Simulation summary

According to ωB97X-D3(BJ), gaseous InCpMe⁺ (singlet, cation of: (cyclopentadienyl)(methyl)indium) has a Hirshfeld atomic charge of In of 0.74 e, a charge on the Cp moiety from Hirshfeld population analysis of 0.21 e and a charge on the methyl ligand from Hirshfeld population analysis of 0.05 e.

According to ωB97X-D3(BJ), gaseous InCl2(NMe3)⁻ (singlet, anion of: dichloro(trimethylamine)indium) has a Hirshfeld atomic charge of In of 0.03 e, a Hirshfeld charge on each Cl atom of -0.49 e and a Hirshfeld charge on the trimethylamine ligand of -0.05 e.